First-principles data

We ran PBEsol on ordered AlP0.8Sb0.2 (Imm2) and found that its average electron effective mass is 0.32 m₀.

When a thin (001)-oriented layer of Nb2Ru (around 10 angstroms thick, outermost niobium swapped out for tantalum) is calculated with PBEsol, the DOS near EF (about ±0.2 eV) is 1.392 states/eV per atom.

We ran PBEsol on Zr-site Cu (Cu(Zr)) (4-fold site) in Zr3GeO8 (I-42m) (1 out of 12) and found that its calculated widest band gap in the vicinity of the Fermi level is 3.143 eV and its calculated E_gap (HOMO-LUMO) is 0.221 eV.

When Sr4Zn2AlSi5 (P-6m2) is calculated with r2SCAN, the DOS near EF (about ±0.4 eV) is 0.355 states/eV per atom.